gas-phase dissociation PMe2(OSiMe3) → PMe2 + OSiMe3 by r2SCAN-D4//ωB97X-D3(BJ) (remark: not checked against measurements) => dissociation energy at 0 K 4.00 eV
gas-phase dissociation YH(NHMe)2 → Y(NHMe)2 + H by B2GP-PLYP-D3(BJ)//ωB97X-D3(BJ) (remark: not checked against measurements) => dissociation energy at 0 K 2.93 eV
TaCl2Br + Br channel of gas-phase TaCl2Br2 dissociation by ωB97M-V//ωB97X-D3(BJ) (remark: not checked against measurements; a ground state's spin is unsure) => dissociation energy at 0 K 3.70 eV
gas-phase dissociation Ru(allyl)Cl(CO)3 → Ru(allyl)(CO)3 + Cl by r2SCAN-D4//ωB97X-D3(BJ) (remark: not checked against measurements) => dissociation energy at 0 K 3.43 eV